When an Os_Ti center in rutile (TiO₂) (charge +1, spin 3/2, about D2h symmetry, nucleus: Ti with 6 O at 1.89 to 2.01 Å, 3.02 Å from the atom with the most spin, mean of 2 alike) is calculated with DD-PBE0 on HSE06 geometries, the atomic spin population (Voronoi partitioning) is 0.010 electrons.
We ran DD-PBE0 on HSE06 geometries on a Zn_Si-Coᵢ pair in Si (charge 0, spin 1/2, about Cs symmetry, nucleus: Zn with 4 Si at 2.29 to 2.60 Å and 1 Co at 2.40 Å, part of the defect, 2.4 Å from the atom with the most spin) (remark: the ground state is unsure; may be spin-contaminated) and found that its atomic spin population (Voronoi partitioning) is -0.006 electrons.
When a Rh_Ga center in gallium nitride (GaN) (charge 0, spin 1, about C3v symmetry, nucleus: Ga with 4 N at 1.94 to 1.96 Å, 3.22 Å from the atom with the most spin, mean of 3 alike) is calculated with DD-PBE0 on HSE06 geometries, the atomic spin population (Voronoi partitioning) is 0.005 electrons.
When a N_O-Hᵢ pair in ferroelectric orthorhombic HfO₂ (charge -1, spin 1/2, on the O site with 3 Hf at a mean 2.10 Å, about C1 symmetry, nucleus: Hf with 7 O at 2.06 to 2.26 Å, with the most spin) is calculated with DD-PBE0 on HSE06 geometries (remark: this charge is never the stable one; the electron may be partly the host's own), the atomic spin population (Voronoi partitioning) is 0.253 electrons.
When a Cr_Ga center in gallium arsenide (GaAs) (charge 0, spin 3/2, about C3v symmetry, nucleus: As with 4 Ga at 2.45 Å, 6.25 Å from the atom with the most spin, mean of 3 alike) is calculated with DD-PBE0 on HSE06 geometries, the atomic spin population (Voronoi partitioning) is 0.001 electrons.
We ran r²SCAN on HSE06 geometries on a La_Al-Y_Al pair in α-Al₂O₃ [R3̄c, no. 167] (charge +2, spin 1, about C1 symmetry, nucleus: La with 10 O at 2.14 to 2.97 Å, part of the defect, 4.21 Å from the atom with the most spin) and found that its atomic spin population (Voronoi partitioning) is 0.054 electrons.
We ran PBEsol on HSE06 geometries on a Co_Mg center in magnesium oxide (MgO) (charge 0, spin 3/2, about D2h symmetry, nucleus: Co with 6 O at 2.12 to 2.13 Å, part of the defect and with the most spin) (remark: a mean over unlike nuclei or directions; another electronic state than HSE06's) and found that its atomic spin population (Voronoi partitioning) is 2.553 electrons.
We ran DD-PBE0 on HSE06 geometries on a pair made of carbon-site chlorine and silicon-site vanadium in 4H-SiC (4H polytype, charge -1, spin 3/2, on the hexagonal site of C and the hexagonal site of Si, about Cs symmetry, nucleus: Cl with 2 Si at 2.19 to 2.20 Å and 1 V at 2.34 Å, part of the defect, 2.34 Å from the atom with the most spin) and found that its atomic spin population (Voronoi partitioning) is 0.102 electrons.
We ran HSE06 on a Ga_Si-P_Si pair in alpha-quartz SiO₂ [P3₂21, no. 154] (charge +1, spin 1/2, about C1 symmetry, nucleus: Si with 4 O at 1.60 to 1.64 Å, 3.87 Å from the atom with the most spin) (remark: HSE06, which gave the structure, may spread the hole too far) and found that its atomic spin population (Voronoi partitioning) is 0.000 electrons and its d-projected spin magnetization within the atom's PAW sphere is 0.001 electrons.
We ran r²SCAN on HSE06 geometries on F on O's site next to Sr on Zr's site in monoclinic ZrO2 [P21/c] (charge 0, spin 1/2, on the O site with 3 Zr at a mean 2.09 Å, about C1 symmetry, nucleus: F with 2 Zr at 2.09 to 2.23 Å and 1 Sr at 2.30 Å, part of the defect, 3.1 Å from the atom with the most spin) (remark: this charge is never the stable one) and found that its atomic spin population (Voronoi partitioning) is 0.000 electrons.
When a Hf_La-Sr_La pair in A-La₂O₃ (charge +1, spin 1/2, about C1 symmetry, nucleus: La with 8 O at 2.34 to 2.86 Å, 2.81 Å from the atom with the most spin) is calculated with HSE06 (remark: a lower, rearranged state exists), the atomic spin population (Voronoi partitioning) is -0.006 electrons, the integrated p spin density inside the atomic PAW sphere is -0.001 electrons, the d-projected spin magnetization within the atom's PAW sphere is -0.002 electrons and the f-orbital spin population in the atom's PAW sphere is -0.001 electrons.
We ran PBEsol on HSE06 geometries on a Vac_Ge-Hᵢ pair in Ge (at the measured lattice, charge -2, spin 1/2, about Cs symmetry, nucleus: Ge with 4 Ge at 2.45 to 2.46 Å, 4.27 Å from the atom with the most spin, mean of 2 alike) (remark: probably depends on the cell's size; sensitive to the k-mesh) and found that its atomic spin population (Voronoi partitioning) is 0.018 electrons.
When Te on P's site next to a vacancy of Ga in zinc-blende GaP [F-43m] (charge -1, spin 1/2, about Cs symmetry, nucleus: P with 3 Ga at 2.31 to 2.33 Å, 3.73 Å from the atom with the most spin, mean of 2 alike) is calculated with PBEsol on HSE06 geometries, the atomic spin population (Voronoi partitioning) is 0.051 electrons.
We ran DD-PBE0 on HSE06 geometries on a Si_Y-Vac_O pair in cubic Y₂O₃ [Ia3̄, no. 206] (charge 0, spin 1/2, on the Y site with 6 O at a mean 2.28 Å, about C1 symmetry, nucleus: Si with 2 O at 1.68 to 1.69 Å, part of the defect and with the most spin) (remark: this charge is never the stable one) and found that its atomic spin population (Voronoi partitioning) is 0.423 electrons.
We ran r²SCAN on HSE06 geometries on a F_O-N_O pair in rutile SnO₂ (charge +1, spin 1/2, about C2v symmetry, nucleus: Sn with 5 O at 2.03 to 2.07 Å and 1 N at 2.15 Å, 2.15 Å from the atom with the most spin) and found that its atomic spin population (Voronoi partitioning) is -0.006 electrons.
When Tc at the Zn position in wurtzite ZnO (charge +2, spin 1/2, about Cs symmetry, nucleus: Tc with 5 O at 1.84 to 2.15 Å, part of the defect and with the most spin) is calculated with PBEsol on HSE06 geometries (remark: the ground state is unsure), the atomic spin population (Voronoi partitioning) is 0.809 electrons.
When a Ga_Si-Vac_Si pair in zinc-blende SiGe (an ordered alloy, charge 0, spin 1/2, about C1 symmetry, nucleus: Si with 4 Ge at 2.39 to 2.43 Å, 5.95 Å from the atom with the most spin) is calculated with HSE06, the atomic spin population (Voronoi partitioning) is 0.038 electrons, the s-projected spin magnetization within the atom's PAW sphere is 0.003 electrons and the integrated p spin density inside the atomic PAW sphere is 0.016 electrons.
We ran PBEsol on HSE06 geometries on a Ge_Si-Ge_Si pair in beta-Si₃N₄ (charge -1, spin 1/2, about C1 symmetry, nucleus: Si with 4 N at 1.65 to 1.74 Å, 3.02 Å from the atom with the most spin) (remark: this charge is never the stable one) and found that its atomic spin population (Voronoi partitioning) is 0.032 electrons.
When a F_O-N_O pair in HfSiO₄ [I4₁/amd, no. 141] (charge +1, spin 1/2, about Cs symmetry, nucleus: F with 1 Si at 1.66 Å and 2 Hf at 2.31 to 2.61 Å, part of the defect, 2.58 Å from the atom with the most spin) is calculated with HSE06, the atomic spin population (Voronoi partitioning) is -0.001 electrons.
We ran r²SCAN on HSE06 geometries on an As_In center in indium phosphide (InP) (charge +1, spin 1/2, about Td symmetry, nucleus: In with 4 P at 2.55 to 2.61 Å, 2.61 Å from the atom with the most spin, mean of 12 alike) and found that its atomic spin population (Voronoi partitioning) is 0.004 electrons.
When B on Si's site next to O on N's site in Si2N2O [Cmc21] (charge -1, spin 1/2, about C1 symmetry, nucleus: Si with 1 O at 1.61 Å and 3 N at 1.73 to 1.74 Å, 2.74 Å from the atom with the most spin) is calculated with DD-PBE0 on HSE06 geometries (remark: this charge is never the stable one), the atomic spin population (Voronoi partitioning) is 0.003 electrons.
We ran r²SCAN on HSE06 geometries on a K_Al center in aluminum nitride (AlN) (charge -1, spin 1/2, about Cs symmetry, nucleus: Al with 4 N at 1.87 to 1.90 Å, 4.48 Å from the atom with the most spin, mean of 2 alike) and found that its atomic spin population (Voronoi partitioning) is 0.005 electrons.
We ran r²SCAN on HSE06 geometries on a Be_C center in C [Fd3̄m, no. 227] (charge 0, spin 1, about Cs symmetry, nucleus: C with 3 C at 1.50 to 1.51 Å and 1 Be at 1.74 Å, with the most spin, mean of 2 alike) and found that its atomic spin population (Voronoi partitioning) is 0.312 electrons.
When a Sn_Ga-Zn_Ga pair in β-Ga₂O₃ (charge +1, spin 1/2, on the Ga site with 4 O at a mean 1.84 Å and the Ga site with 6 O at a mean 2.00 Å, about Cs symmetry, nucleus: Sn with 6 O at 2.01 to 2.10 Å, part of the defect, 3.73 Å from the atom with the most spin) is calculated with HSE06, the atomic spin population (Voronoi partitioning) is 0.000 electrons.
When a F_O-Ti_Hf pair in hafnium zirconium oxide (HfZrO₄) [Pc, no. 7] (polar orthorhombic phase, Hf and Zr in alternate (001) planes, charge 0, spin 1/2, on the O site with 2 Hf and 1 Zr at a mean 2.11 Å, about C1 symmetry, nucleus: Ti with 6 O at 2.02 to 2.43 Å and 1 F at 2.15 Å, part of the defect and with the most spin) is calculated with PBEsol on HSE06 geometries, the atomic spin population (Voronoi partitioning) is 0.828 electrons.